DFT results

HSE06 hybrid DFT predicts that the Sc-N pair (ScHf–NO) in hafnium zirconate [Pc] (polar orthorhombic phase, Hf and Zr in alternate (001) planes, charge +3, spin 1/2, on the O site with 2 Hf and 1 Zr at a mean 2.11 Å, about C1 symmetry, nucleus: Sc with 6 O at 1.96 to 2.25 Å and 1 N at 2.29 Å, part of the defect, 2.29 Å from the atom with the most spin) (remark: transition-metal guests' couplings missed their lab check) has a smallest-magnitude principal value of the ⁴⁵Sc hyperfine tensor of -11.3 MHz, an intermediate-magnitude principal value of the ⁴⁵Sc hyperfine tensor of -19.9 MHz, a largest-magnitude principal value of the ⁴⁵Sc hyperfine tensor of -22.3 MHz and a core-polarization contribution to the ⁴⁵Sc isotropic hyperfine coupling constant of -1.05 MHz.